indium gallium zinc oxide (InGaZnO4) (P2/m), vacancy–Mg defect pair (V_{In}–Mg_{Zn}), alloy in an ordered configuration by r2SCAN (remark: the host may rearrange around Mg_Zn–v_In(0); Mg_Zn–v_In(-2) can rearrange into a lower defect; Mg_Zn–v_In can rearrange into a lower defect) -> (-2/0) thermodynamic transition level above the valence band edge 0.17 eV